| Compound | Space group | Case | Method | Remark | γ_surf [J m⁻²] |
|---|---|---|---|---|---|
| Mn3RuIr2Si3 | Amm2 | (131) surface | r²SCAN | - | 1.8 |
| Hf2Nb2Mn6GaAl | P3m1 | (11-22) surface | r²SCAN | - | 2.2 |
| Sr2Th4H13 | P4mm | (001) surface | r²SCAN | - | 0.4 |
| rhombohedral La2Rh3Ge (10-14) | R-3m | - | GGA-PBEsol | perhaps lowered by a distortion | 1.3 |
| cubic Fr2CsScF6 (100) | Fm-3m | - | r²SCAN | - | 0.3 |
| tetragonal In2SnTe (111) | I-42d | - | r2SCAN+rVV10 | - | 0.6 |
| orthorhombic CoBr2 (010) | Pnma | - | r2SCAN+rVV10 | - | 0.4 |
| monoclinic Sr2DyOsO6 (111) | C2/m | - | r²SCAN | - | 1.4 |
| monoclinic Mn3CoNi2 (010) | C2/m | - | r²SCAN | - | 2.0 |
| monoclinic Na2CoAlO4 (10-1) | P2/m | NSP calculation | r²SCAN | - | 1.0 |
| orthorhombic ordered Na0.8Li0.2H (010) | Immm | - | r²SCAN | - | 0.2 |
| tetragonal TlNi2Te2 (001) | I4/mmm | - | r²SCAN | - | 0.2 |
| orthorhombic Sc2TiMn3Si3 (031) | Amm2 | - | r²SCAN | - | 1.8 |
| orthorhombic FeBi3 (103) | Pnma | - | r2SCAN+rVV10 | - | 0.3 |
| trigonal K2Na7Sb3 (10-11) | P-3m1 | - | r²SCAN | - | 0.3 |
| trigonal Ti2V (11-20) | P-3m1 | - | r2SCAN+D4 | - | 2.1 |
| Ni3SiH | Pm-3m | (211) surface, no spin | r²SCAN | - | 1.6 |
| V2Fe4ZnSi | P4/mmm | (113) surface | r²SCAN | - | 2.4 |
| trigonal Sc2Cr3O12 (0001) | P-3 | - | r²SCAN | - | 0.9 |
| Nb3V2Mn7 | R3m | (10-11) surface | r²SCAN | - | 2.3 |
| MgFe4P2 | Pnnm | (110) surface | r²SCAN | - | 1.6 |
| orthorhombic MoReOs8 (151) | Amm2 | - | r²SCAN | - | 3.6 |
| CsNdHgPo3 | Cmcm | (011) surface | r2SCAN+rVV10 | - | 0.4 |
| VSCl | F-43m | (100) surface | r2SCAN+rVV10 | - | 0.5 |
| orthorhombic Li2BON (011) | Pmmn | - | r²SCAN | - | 0.5 |
| BaNi3Ir2O12 | P-3 | (10-12) surface | r²SCAN | - | 0.9 |
| monoclinic Cu2MgSnS4 (001) | Pm | - | r2SCAN+rVV10 | - | 0.7 |
| MgV2O5 | Cmcm | (110) surface | r²SCAN | - | 1.0 |
| tetragonal Fe6AlGe (001) | P4/mmm | - | r²SCAN | - | 2.1 |
| hexagonal CrS (011) | P63/mmc | - | r²SCAN | - | 0.6 |
| tetragonal YCo4Si2 (201) | P42/mnm | - | r²SCAN | - | 1.9 |
| tetragonal LiCaCuGeSe4 (110) | I-4 | - | r²SCAN | - | 0.6 |